Calculated properties

O vacancy near the interface of amorphous SiO$_{2}$ on monolayer MoS$_{2}$, interface 1, depth 7.5 Å into a-SiO$_{2}$, 2 silicon neighbors by HISS (remark: one site in one model; one charge is only metastable; the same calculation in HSE06 missed its lab check) -> E(+1/0) − E$_{v}$, 1L-MoS$_{2}$ -1.22 eV